r2SCAN+rVV10 gives Fm-3m KBr (100) covered by P6_3/mmc Ru (0001) a shortest interfacial contact distance of 2.84 angstrom and an interface dipole potential of 2.33 eV.

r2SCAN+rVV10 gives Au (001) on a Pt2Si (101) substrate a W_sep of 2.35 J/m^2, a metal–substrate work of adhesion W_a (not exceeding 2σ_metal) of 2.35 J/m^2 and an interfacial distance of 1.99 angstrom.

DFT-HSE06 gives Cl as an interstitial at the interface of Mo(110) on 4H-SiC(0001) (1.22×10¹⁴ per cm²) (remark: another sort of site lies lower; the contact is strongly strained; an idealized interface; the same calculation in r2SCAN failed its lab check on Si and Ge) an interfacial segregation energy (Mo bulk reference) of -4.97 eV.

r2SCAN+rVV10 predicts that Fm-3m NiO (100) covered by F-43m AlSb (110) has a W_sep of 0.45 J/m^2, a shortest interfacial contact distance of 3.00 angstrom and an interface dipole potential of -0.21 eV.

dielectric-dependent PBE0 predicts that amorphous PrTaO4 on GaN (remark: a learned potential made the glass; 4f levels left out) has a computed insulator band gap of 5.961 eV.

DFT-r2SCAN gives amorphous SiO2/largely crystalline HfO2 with an oxide layer of 50% La and 50% Y (remark: a learned potential made the glass) a threshold voltage shift of -0.470 V, an increase in stack thickness of 2.776 angstrom and a ΔE per cation vs. crystalline oxide of -0.273 eV.

r2SCAN+rVV10 gives Pm-3m VIr3(111) on P63/mmc LiO(0001) a shortest interfacial contact distance of 2.60 angstrom and an interface dipole potential of 2.46 eV.

r2SCAN+rVV10 with dielectric-dependent hybrid r2SCAN band edges gives F-43m AgI (110) on an I-42d AgInTe2 (110) substrate (remark: not checked against measurements) a band offset VBM(AgI) − VBM(AgInTe2) of -0.97 eV and a band offset CBM(AgI) − CBM(AgInTe2) of 1.07 eV.

DFT-r2SCAN predicts that PdSn4/AlGaSb2 (110) has an interfacial energy per unit area (γ_int) of 0.47 J/m^2.

DFT-r2SCAN predicts that crystalline HfC on amorphous HfO2 with 4.5 O/nm² between them (remark: a learned potential made the glass) has a separated-electrode WF of 4.892 eV.

r2SCAN with hybrid band edges gives a-B0.5La0.5O0.91N0.39/GaN (remark: a learned potential made the glass; this method failed a lab check: barrier for electrons) a CBO (B0.5La0.5O0.91N0.39 relative to GaN) of 1.954 eV.

DFT-r2SCAN gives In_Si substitutional impurity at the TiSi(010)∥Si(110) interface (1.59×10¹⁴ cm⁻²) (remark: an idealized interface; this method failed its lab check) an electron barrier change due to interface doping, Φ_Bn(doped) − Φ_Bn(clean) of 0.04 eV.